rhombohedral germanium selenide [#160], free-standing 2D crystal, 3 monolayers by rev-vdW-DF2 -> cleavage energy 0.89 J m⁻²